First-principles data

At the SevenNet-l3i5 (machine-learned potential) level, Ta6VCr2Co3 (Immm, No. 71) shows a lowest ω_opt(Γ) (< 0 if imaginary) of 52.97 cm^-1. According to r²SCAN, In2MnZnF6 (Fm-3m) (+2% biaxial strain in the (110) plane) has a lowest ω_opt(Γ) (< 0 if imaginary) of -46.16 cm^-1. At the r²SCAN level, chalcopyrite CdSiP2 shows a lowest ω_opt(Γ) (< 0 if imaginary) of 69.37 cm^-1. According to GFN1-xTB (tight binding), GeBi2Te4 (R-3m, No. 166) (uniaxial strain ε = +0.75% along [1-100]) has a lowest ω_opt(Γ) (< 0 if imaginary) of -151.0 cm^-1. At the HSE06 level, orthorhombic CdP2 (under biaxial strain of -1.2% in the (001) plane) shows a lowest ω_opt(Γ) (< 0 if imaginary) of 59.66 cm^-1. According to optB88-vdW, MgO2 (Pa-3) (-4.5% biaxial strain in the (001) plane) has a lowest ω_opt(Γ) (< 0 if imaginary) of 203.4 cm^-1. At the SevenNet-0 (machine-learned potential) level, Lu3InS6 (R3) shows a lowest ω_opt(Γ) (< 0 if imaginary) of 62.64 cm^-1. At the PBEsol level, η-AuSn4 (Ccce) (-0.8% biaxial strain in the (001) plane) shows a lowest ω_opt(Γ) (< 0 if imaginary) of 30.73 cm^-1.